DFT results

We ran r²SCAN on CuCaN (P4_2/mmc) (600 K) and found that its κL is 5.0 W/m-K, its κ_lat without phonon-isotope scattering is 5.1 W/m-K, its lattice thermal conductivity of a polycrystal with 100 nm grains is 4.4 W/m-K, its phonon thermal diffusivity Dph is 1.9 mm²/s, its volumetric heat capacity at constant volume is 2.60 MJ/(m³ K) and its heat-capacity-weighted anharmonic linewidth-to-frequency ratio in percent is 4.0.
When Cr4NiZnSe8 (F-43m) is calculated with r²SCAN, the formation energy is -0.78 eV atom⁻¹.
We ran HSE06 + spin-orbit coupling on SrCaMgSbP (Cmc21) and found that its intrinsic Seebeck coefficient at 900 K with DOS scattering is -607 μV/K.
When Sr2BaAs4 (Fdd2) is calculated with r2SCAN + spin-orbit coupling (remark: The undoped crystal's own electrons and holes change the coefficient by 10 μV/K or more up to 10¹⁸ per cm³ at 600 K and up to 10¹⁹ at 900 K, and the second set's often at heavier doping and lower temperature too. Those values, of which some even have their sign reversed, hang on the gap, and on giving electrons and holes the same relaxation time. r2SCAN usually makes a gap too narrow. HSE06 gives these bands a gap of 1.11 eV), the intrinsic Seebeck coefficient at 600 K with DOS scattering is -675 μV/K and the intrinsic Seebeck coefficient at 900 K with DOS scattering is -453 μV/K.